Crystal & Space group & Functional & Hole effective mass along c [m_e] & m$_h$* normal to the bc plane [m_e] & Effective mass of holes in the b direction [m_e] \\
\hline
monoclinic Na$_2$BaPuCl$_8$ & P2/m, monoclinic & r2SCAN+rVV10 & 0.47 & 6.1 & 47 \\